Simulation summary

r²SCAN gives copper scandium oxide (Cu6ScO8) (Fm-3m) a magnetic moment of 0.06 μB/atom.
r²SCAN predicts that europium niobium oxide (EuNb4O6) (P4/mmm) (remark: the magnetic order is undecided) has a largest local moment of 6.79 Bohr magnetons, a magnetic polarization J of 0.57 T, a magnitude of the spin polarization at the Fermi level of 9 % and a FM stabilisation energy against the most favourable competing order of 1 meV per magnetic atom.
GGA-PBE gives europium ruthenium silicide (EuRu2Si2) (I4/mmm) a bulk modulus of 112 GPa.
PBE0 predicts that potassium antimony hexafluoride (I4/m) has a V/N of 23.2 Å³/atom.
r²SCAN predicts that Lu12Co5Pd2 intermetallic (Imm2) has a largest local moment of 1.12 Bohr magnetons, a magnetic polarization J of 0.01 T, a magnitude of the spin polarization at the Fermi level of 7 % and a FM stabilisation energy against the most favourable competing order of 12 meV per magnetic atom.
r²SCAN predicts that ytterbium yttrium arsenide (YbYAs) (I4/mmm) has a largest local moment of 0.30 Bohr magnetons, a magnetic polarization J of 0.09 T, a magnitude of the spin polarization at the Fermi level of 60 % and a FM stabilisation energy against the most favourable competing order of 3 meV per magnetic atom.
r²SCAN+rVV10 fit to orders, mean field predicts that FeLiSiO4 (I-4) (transition: Néel) has a MFA antiferromagnetic transition temperature T_N by energy-mapping analysis of 8 K.
r²SCAN+U predicts that manganese palladium fluoride (MnPdF5) (C2/c) has a largest local moment of 3.28 Bohr magnetons, a magnetic polarization J of 0.00 T and a FM stabilisation energy against the most favourable competing order of -43 meV per magnetic atom.
r²SCAN gives TiAgAu2Sn2 intermetallic (I-42d) a magnetic moment of 0.00 μB/atom.
r²SCAN predicts that LaGeSb (Cmcm) has a V/N of 27.4 Å³/atom.
r²SCAN predicts that ZnBa2Ge2OS6 (P-421m) has a magnetic moment of 0.00 μB/atom.
r²SCAN+U predicts that FeKOF2 (Imma) has a largest local moment of 3.78 Bohr magnetons, a magnetic polarization J of 0.00 T and a FM stabilisation energy against the most favourable competing order of -279 meV per magnetic atom.
r²SCAN gives sodium copper palladium oxide (Na6CuPd2O6) (Immm) an E_form of -1.24 eV atom⁻¹.
DD-r²SCANH with spin-orbit coupling gives Ba3Lu2O6 (R-3c) a calculated bandgap energy of 5.84 eV.
GGA-PBE predicts that silver barium mercury oxide (Ag2BaHg2O4) (P4/nbm) has an E_form of -0.83 eV atom⁻¹.
r²SCAN predicts that barium tin molybdenum oxide (BaSnMo2O6) (R3m) (remark: the magnetic order is undecided) has a largest local moment of 0.83 Bohr magnetons, a magnetic polarization J of 0.04 T and a magnitude of the spin polarization at the Fermi level of 2 %.
r²SCAN predicts that lithium tantalum sulfide (Li3TaS4) (P42/nmc) has a magnetic moment of 0.00 μB/atom.
DD-r²SCANH with spin-orbit coupling gives KInSn2S6 (Cm) an offset of the lowest direct gap above the band gap computed with DD-r²SCANH of 0.22 eV.
r²SCAN gives gadolinium scandium osmium chloride (Gd2Sc2OsCl4) (Cc) a largest altermagnetic band splitting of 0.20 eV, an average AM spin splitting of 0.044 eV and an energy by which the lowest altermagnetic ordering is favored over its best non-AM competitor of 5.9 meV per magnetic atom.
r²SCAN gives tantalum rhenium boride (TaRe6B3) (P63mc) a V/N of 12.2 Å³/atom.
r²SCAN gives Ca2BC3N3 (R3m) an E_form of -0.29 eV atom⁻¹.
GGA-PBE gives chromium aluminum boride (Cr2AlB2) (Pmmn) a density ρ of 5.32 g/cm³, a decomposition energy (negative if stable) of 35 meV per atom, a cohesive energy per atom of 5.27 eV atom⁻¹ and a N(EF) of 0.55 per eV per atom.
r²SCAN predicts that lithium manganese nickel silicide (LiMnNiSi) (P-3m1) has an E_form of -0.32 eV atom⁻¹.
r²SCAN gives lutetium aluminum fluoride (LuAlF6) (Imma) a magnetic moment of 0.00 μB/atom.
r²SCAN+rVV10 predicts that KZnAlAs2 (P3m1) has a V/N of 23.4 Å³/atom.
r²SCANh predicts that chalcopyrite BeSiAs2 (I-42d) has a V/N of 18.8 Å³/atom.
r²SCAN+U gives LiScTiO4 (Imma) an E_form of -3.31 eV atom⁻¹.
r²SCAN predicts that calcium dioxide (Pa-3) has a density ρ of 3.02 g/cm³, a decomposition energy (negative if stable) of 67 meV per atom and a cohesive energy per atom of 4.68 eV atom⁻¹. As measured, CaO2 (I4/mmm) has a density of 3.23 g/cm³.
r²SCAN+U gives calcium manganese fluoride (CaMnF3) (Pm-3m) a magnetic moment of 0.00 μB/atom.
r²SCAN gives ArSi3O6 (I41/amd) an E_form of -2.67 eV atom⁻¹.
r²SCAN gives silver zinc aluminum telluride (AgZn2AlTe4) (I-42m) a calculated bandgap energy of 1.58 eV.
r²SCAN gives RbNaN2O6 (P-6m2) a density ρ of 2.51 g/cm³ and a decomposition energy (negative if stable) of 21 meV per atom.